* RbAlSe2 (C2/c, no. 15): r2SCAN+rVV10 (remark: without LO-TO splitting) highest-frequency Γ mode without LO–TO splitting 446 cm-1